Computed values

Q: What does LDA against the same mixture relaxed again give for RhNiPrAs2 in P4/nmm (compare: mixture)?
A: The energy in LDA above the mixture of its competing phases is -85 meV per atom.

Task: estimate the LDA against the same mixture relaxed again result for VNb10TiB24 in P-6m2 (compare: mixture).
Answer: energy in LDA above the mixture of its competing phases -14 meV per atom

Q: What does LDA against the same mixture relaxed again give for Ta2Sc5N5 in I4/mmm (compare: mixture)?
A: The energy in LDA above the mixture of its competing phases is 69 meV per atom.

Task: estimate the LDA against the same mixture result for skutterudite NiP3 (compare: mixture).
Answer: energy in LDA above the mixture of its competing phases -39 meV per atom

Q: What does LDA against the same mixture give for LaI2Cl in Cmcm (compare: mixture)?
A: The energy in LDA above the mixture of its competing phases is 19 meV per atom.

Q: What does LDA against the same mixture relaxed again give for ScBe3N3 in P63/mmc (compare: mixture)?
A: The energy in LDA above the mixture of its competing phases is 77 meV per atom.

Q: What does LDA against the same mixture relaxed again give for Zn4Pd7Hf4 in P-43m (compare: mixture)?
A: The energy in LDA above the mixture of its competing phases is 98 meV per atom.

Task: estimate the LDA against the same mixture relaxed again result for alpha-ThSi2-type LaSi2 (compare: mixture).
Answer: energy in LDA above the mixture of its competing phases -27 meV per atom

Q: What does LDA against the same mixture relaxed again give for AlMn3C in Pm-3m (compare: mixture)?
A: The energy in LDA above the mixture of its competing phases is -75 meV per atom.

Task: estimate the LDA against the same mixture result for AlCr2N3 in P-3m1 (compare: mixture).
Answer: energy in LDA above the mixture of its competing phases 32 meV per atom

Task: estimate the LDA against the same mixture relaxed again result for Au5Ba in P6/mmm (compare: mixture).
Answer: energy in LDA above the mixture of its competing phases -63 meV per atom

Q: What does LDA against the same mixture relaxed again give for Zr2O3 in P-4m2 (compare: mixture)?
A: The energy in LDA above the mixture of its competing phases is -25 meV per atom.